At the r²SCAN+SOC level, ordered Mo0.25W0.75 [Immm] shows a volume of 15.9 Å3/atom. At the r²SCAN level, SrRuTeO6 [P312] (under uniaxial strain of -2.4% in the [0001] direction, other dimensions fixed) shows a maximum site-projected spin moment of 1.296 μ_B, an energy relative to the unstrained structure of 2.803 meV per atom and a uniaxial stress σ (positive in tension) of -2.682 GPa. According to r²SCAN+D3(BJ), In2Ga2Se3Te [Cm] has a theoretical VBM–CBM gap of 0.88 eV. According to r²SCAN, CsBi2F7 [Cmmm] (at 2.5 gigapascals) has a lattice parameter along the a axis of 7.192 Å, a lattice parameter b of 11.65 Å, a c lattice constant of 4.487 Å, a density ρ of 6.041 g cm⁻³, a ⟨d_NN⟩ of 2.371 Å and a shortest Bi–X distance (X in the first shell) of 2.260 Å. At the BEEF-vdW level, RbNaGa2Si2 [P4mm] shows a volume of 26.1 Å3/atom. According to MN12-L, CaZn7O8 [P3m1] has an electron effective mass of 0.19 m₀. At the HSE level, ZrWCoSi2 [I-4m2] ((110) in-plane biaxial strain of +3%, no out-of-plane cell relaxation) shows a theoretical VBM–CBM gap of 0.00 eV. According to MS0, L12 CrPd3 has a volume of 14.4 Å3/atom. According to PET-OMat-S+D3(BJ) (machine-learned potential), MgZn2Cl6 [C2/m] (cell parameters taken from MgCd2Cl6) has a lowest optical-branch frequency at the BZ center (negative for an imaginary mode) of 48.52 cm^-1. At the GGA-PBEsol level, Cu2CdSnSe2Te2 [Fmm2] shows a bulk modulus B of 56 GPa. According to r²SCAN, Cs2Na2MgZnO4 [C2] has an average high-frequency dielectric constant of 3.330 and a static refractive index n(0) averaged over directions of 1.825. According to GGA-PBEsol, CaIn2Zn3 [P4/mmm] has a volume of 20.9 Å3/atom. At the LDA level, MgTiIrGa [F-43m] shows an E_form of -0.59 eV/atom. According to MS-PBEl, CdSn3Se4 [Pm-3m] has a theoretical VBM–CBM gap of 0.00 eV. According to rVV10, Ga3Al3TeSe2S3 [P31m] ((0001) in-plane biaxial strain of +2%, no out-of-plane cell relaxation) (remark: without LO-TO splitting) has a top zone-centre optical mode of 382 cm^-1. At the LDA level, Cs2NaNbSe4 [I-42m] shows a bulk modulus B of 20 GPa. At the MACE-MPA-0 (machine-learned potential) level, HfAg5 [P4/mmm] (+2% biaxial strain in the (001) plane) (remark: without LO-TO splitting) shows a top zone-centre optical mode of 147 cm^-1. According to LDA, CaNi3ZnAl [P2/m] (uniaxial [100] strain of -1.5%) has a volume of 13.9 Å3/atom. Experiment gives unstrained MnPd2In (cubic, Fm-3m) an ordered moment of 4.3 μB (for Mn, 4.2 K). At the r²SCAN+SOC level, Heusler MnPd2In (+0.75% biaxial strain parallel to (001)) shows a DOS within ~0.2 eV of E_F of 0.420 states/eV per atom, a maximum site-projected spin moment of 4.188 μ_B and a maximum absolute site-resolved orbital moment m_orb of 0.008 μ_B. At the r²SCANh level, Cd3HgS2Se2 [R3m] (+2% biaxial strain parallel to (10-10)) shows a theoretical VBM–CBM gap of 1.01 eV. According to HSE, monoclinic HfMo2O8 [C2/c] (uniaxial [100] strain of -3%) has a theoretical VBM–CBM gap of 4.45 eV. At the HISS level, Sn3Si2Ge [Cm] shows a theoretical VBM–CBM gap of 1.05 eV. According to r²SCAN+D3(BJ), Ga3Al2P4Sb [R3m] (remark: doubtful: it includes the strain energy of another functional's geometry) has an E_form of -0.48 eV/atom. At the r²SCAN level, La2RhPtGa6 [Amm2] shows a volume of 19.9 Å3/atom. At the HISS+SOC level, SrPtGe2 [R-3m] shows a theoretical VBM–CBM gap of 0.00 eV. According to LDA, YAlIn2F8 [P-1] (remark: doubtful) has a directionally averaged hole effective mass (harmonic mean) of 0.987 m₀. According to GGA-PBEsol, BaInAs [P3m1] has an electron effective mass of 0.44 m₀. According to mTASK, Rb2LiBiCl6 [Fm-3m] has a theoretical VBM–CBM gap of 5.28 eV. At the r²SCAN+rVV10 level, ZrW2S5Se [Cm] (+0.75% biaxial strain parallel to (001)) shows a volume of 20.5 Å3/atom. According to HSE, Sr3PbSe4 [P4/mmm] has a theoretical VBM–CBM gap of 1.76 eV. According to HSE, LaAuAs [P63/mmc] has an E_form of -1.10 eV/atom. At the HSE level, TaNiGa [I4mm] shows a Debye temperature from elastic constants of 356.8 K.